First-principles data

r2SCAN+rVV10 with HSE06 band edges gives a Li<sub>2</sub>Te (110)/Li<sub>2</sub>AgSb (100) heterostructure, coincidence cell 3 a valence band offset (Li<sub>2</sub>Te relative to Li<sub>2</sub>AgSb) of -2.42 eV and a conduction band offset (Li<sub>2</sub>Te relative to Li<sub>2</sub>AgSb) of -0.167 eV.
HSE06 with r2SCAN's spin-orbit shift predicts that PdS2 on MoSTe has a theoretical band gap of MoSTe of 1.49 eV and a theoretical band gap of PdS<sub>2</sub> of 2.21 eV.
r2SCAN+rVV10 predicts that a Li<sub>2</sub>S (110)/tetragonal PbTiO<sub>3</sub> (100) stack has a work of separation of 1.12 J m-2, a shortest distance across the interface of 2.06 angstrom and an interface dipole potential of 0.683 eV.
HSE06 hybrid DFT gives Mg<sub>4</sub>HgAl<sub>2</sub>Te<sub>4</sub>Se<sub>4</sub> (I-4m2, no. 119) a theoretical E<sub>gap</sub> of 2.0 eV.
r2SCAN meta-GGA gives RhPtBe<sub>4</sub> (F222, no. 22) an enthalpy of formation of -0.6 eV/atom.
r2SCAN+rVV10 gives a tetragonal YSi<sub>2</sub> (001)/SrO (100) stack, coincidence cell 2 (remark: this method failed a lab check: work of separation) a work of separation of 1.00 J m-2.
r2SCAN+rVV10 with HSE06 band edges predicts that Al (100) on a Lu<sub>2</sub>SiO<sub>5</sub> (10-1) substrate (remark: this method failed a lab check: a barrier's change between two metals on one substrate) has an electron Schottky barrier of 1.47 eV and a hole Schottky barrier of 5.05 eV.
r2SCAN+rVV10 gives an Ag (110)/BaMgF<sub>4</sub> (010) stack, coincidence cell 2 a shortest distance across the interface of 2.49 angstrom and an interface dipole potential of 0.717 eV.
r2SCAN+rVV10 with HSE06 band edges gives the 2D heterostructure WSSe/WTeSe (remark: this method failed a lab check: barrier for holes) a valence band offset (WTeSe relative to WSSe) of -0.157 eV.
r2SCAN+rVV10 predicts that In2BrCl (Pmc21) has a bulk modulus K of 21 GPa.
r2SCAN+rVV10 with HSE06 band edges gives the 2D heterostructure HfSe<sub>2</sub>/Mo<sub>0.25</sub>W<sub>0.75</sub>Te<sub>2</sub> (remark: unreliable, as it has next to no gap) a conduction band offset (HfSe<sub>2</sub> relative to Mo<sub>0.25</sub>W<sub>0.75</sub>Te<sub>2</sub>) of -1.05 eV.
r2SCAN+rVV10 with HSE06 band edges predicts that Pm-3m CsPbCl3(110) on Pnma CsPbBr3(010) has a valence band offset (CsPbCl<sub>3</sub> relative to CsPbBr<sub>3</sub>) of 0.206 eV and a conduction band offset (CsPbCl<sub>3</sub> relative to CsPbBr<sub>3</sub>) of 0.0908 eV.
r2SCAN+rVV10 with HSE06 band edges gives the 2D heterostructure BiOI/phosphorene a conduction band offset (BiOI relative to phosphorene) of -0.937 eV.
r2SCAN meta-GGA predicts that the Al<sub>2</sub>Ca<sub>2</sub>O<sub>5</sub>/GaN interface (remark: a learned potential made the glass) has a ρ (insulator) of 2.77 g/cc and a relative permittivity of the insulating film at optical frequencies of 2.78.
r2SCAN+rVV10 predicts that a Sn (110)/Na<sub>2</sub>S (111) stack has a shortest distance across the interface of 2.70 angstrom and an interface dipole potential of 2.09 eV.
r2SCAN meta-GGA gives MnFeCoPt (F-43m, no. 216) a modulus of rigidity of 83 GPa and a Young's modulus of 216 GPa.